{"formula": "monoclinic hafnium oxide", "case": "La–H defect pair (La_Hf–H_i), charge +1, spin 1/2, about C1 symmetry, nucleus: Hf with 7 O at 2.02 to 2.28 Å, 3.91 Å from the atom with the most spin", "xc": "PBEsol on HSE06 geometries", "remark": "the isotropic part lacks core polarization", "¹⁷⁷Hf isotropic hyperfine parameter a_iso [MHz]": 1.27, "axial hyperfine constant b of hafnium-177 with A∥ = a + 2b [MHz]": 3.55}